DFT (r2SCAN) run on Ta2MoB6 (P6/mmm) finished: mean Ta Bader volume = 11.3 Å3, mean Mo Bader volume = 12.0 Å3, mean B Bader volume = 7.8 Å3
DFT (r2SCAN) run on YFe3Ge2 (C2/m, monoclinic) finished: mean Y Bader volume = 15.8 Å3, mean Fe Bader volume = 12.9 Å3, mean Ge Bader volume = 20.5 Å3
DFT (r2SCAN) run on Sr2In7Si (P-4m2, tetragonal) finished: dip position in the reflection spectrum = 600 nm, reflectance R(λ_dip) = 56 %
DFT (r2SCAN) run on ZrTaRu2Si2 (Pm, monoclinic) finished: C46 = 1.1 GPa